Computed values

BeZnSnGeP4 (space group I-4, no. 82) by HSE12s => atomic volume 19.9 A^3/atom